Computed values

We ran PBE on a neutral v_Hf center in a sheet of Hf1 S1 Se1 (36-atom supercell) (remark: doubtful) and found that its E_vac − E_CBM is 6.05 eV.
When tetragonal Al1 Ga1 Ni2 (No. 123) is calculated with PBEsol, the DOS near EF (about ±0.4 eV) is 0.450 states/eV per atom.
When an O_C center (site 1 of 3) in trigonal SnC (tin monocarbide) (No. 156) (1 of 12 replaced) is calculated with r2SCAN, the substitutional energy is -1.68 eV.
In the lab, the (110) surface of InP (F-43m) shows an ionisation energy of 5.69 eV (zincblende, (110) face, 300 K, photoemission). We ran PBEsol on the (110) surface plane of zinc-blende indium monophosphide (No. 216) (10.4 Å slab) and found that its ionisation energy is 5.19 eV.